Compound & System & Functional & Calculated band gap [eV] \\
\hline
layered NbLiO$_2$ & [0001] axis strained uniaxially by -3.6% & GW (G₀W₀@PBEsol) & 2.4 \\
cubic FeBaO$_3$ & FM state & DFT (LDA) & 0.0 \\